First-principles data

formula & symmetry & system & theory & calculated band gap [eV] \\
\hline
InAlAs2 & P3m1 & -2% biaxial strain in the (11-20) plane & DD-RSH-CAM & 1.43 \\